{"formula": "Sr₃CaCd₄P₆", "sg": "Cm", "xc": "r2SCAN meta-GGA", "E_form [eV/atom]": -0.86}